Simulation summary

- AgAlO8SSe (#8): MACE-MPA-0+D3(BJ) (machine-learned potential) volume per atom 12.9 Å³ per atom
- CMn2N2O2 (#12): r2SCAN+rVV10 magnetization M 0.00 Bohr magnetons per atom
- S4Se6V5 (#156): r2SCAN+D3(BJ) DOS within ~0.4 eV of EF 0.632 states/eV per atom
- MoNbSe8Ti2 (#8): rVV10 d_min(Ti–first shell) 2.583 Å, distance from Ti to its farthest first-shell neighbor 2.640 Å
- Cu3Ni5Sn4Zr4 (#215), constrained to the Zr4Ni5Ag3Sn4 lattice: r2SCAN+rVV10 DOS within ~0.4 eV of EF 0.352 states/eV per atom
- SiSn (#91), shear strain of +5.4% between the [100] and [001] directions: HSE06 calculated bandgap 0.17 eV
- Ga8P7Sb (#121): HSE06 unit-cell parameter a 5.544 Å, c lattice constant 22.15 Å, density ρ 4.373 g/cm³, mean NN distance 2.384 Å, d_min(Sb–first shell) 2.563 Å, distance from Sb to its farthest first-shell neighbor 2.563 Å
- C2N2RuW3 (#156): AM05 DOS within ~0.2 eV of EF 0.494 states/eV per atom
- CdIr5La2Pt (#8), P = 5 GPa: r2SCAN unit-cell parameter a 9.699 Å, cell length b 5.577 Å, c lattice constant 6.290 Å, density ρ 15.10 g/cm³, mean NN distance 2.686 Å, d_min(La–first shell) 2.976 Å
- AuCu2Pd3Pt2 (#12), +3.6% strain along the [010] axis, no transverse cell relaxation: PBEsol DOS within ~0.2 eV of EF 0.864 states/eV per atom, strain energy Es 13.67 meV per atom, axial stress under uniaxial loading (tensile positive) 8.533 GPa
- Ag2FeO8Ru (#82): N12 magnetization M 0.13 Bohr magnetons per atom
- CdMgPt3Si (#160): HSE06 enthalpy of formation -0.80 eV/atom
- AgCl3K (#167), -0.8% isotropic strain within the (0001) plane: r2SCAN ε⊥ (normal to the (0001) plane) 1.039 %
- AgScSe4Ti (#74): PET-OMat-S (machine-learned potential) enthalpy of formation -1.08 eV/atom
- Hf2PtSe3Te3 (#8), [100] axis strained uniaxially by +1.6%: r2SCAN+D3(BJ) strain energy Es 0.487 meV per atom, axial stress under uniaxial loading (tensile positive) 0.369 GPa
- ZrNbSnS6 (Cm): HSE06+D3(BJ) DOS within ~0.2 eV of EF 0.193 states/eV per atom
- H6IrKLi2 (#164): SG4 C33 75.69 GPa, C44 1.61 GPa, Poisson's ratio νH in the Hill approximation 0.300
- CoPt4 (#139), AFM stacking of FM (101) layers: r2SCAN magnetization M 0.00 Bohr magnetons per atom
- CrNi5 (#123): MEAM (force field) softest optical mode frequency at q = 0 (negative if unstable) 106.5 cm⁻¹
- Nb2Co2GaP (I-42d): r2SCAN electron effective mass m* 0.96 m₀
- Co2Fe3Mn6Ni (#9): MEAM (force field) Voigt–Reuss–Hill shear modulus 49.30 GPa, polycrystalline Young's modulus (Hill) 134.4 GPa, maximum zone-centre phonon frequency ω_max of the modelled cell 260.8 cm⁻¹, ΔE relative to the Cm ordered structure (67% unlike pairs) -0.030 meV per atom, Poisson's ratio νH in the Hill approximation 0.363, longitudinal wave velocity of the polycrystalline aggregate 5.386 km s⁻¹
- SnPt2S2Se4 (P3m1), +0.75% uniaxial strain along [0001]: rev-vdW-DF2 DOS within ~0.2 eV of EF 0.134 states/eV per atom, strain energy Es 0.014 meV per atom, axial stress under uniaxial loading (tensile positive) 0.170 GPa
- C2SiTi (#186), shear strain of +1.2% between the [0001] and [11-20] directions: HSE06 calculated bandgap 1.87 eV
- Li4O4Pt (#87): PBEsol softest optical mode frequency at q = 0 (negative if unstable) 174.9 cm⁻¹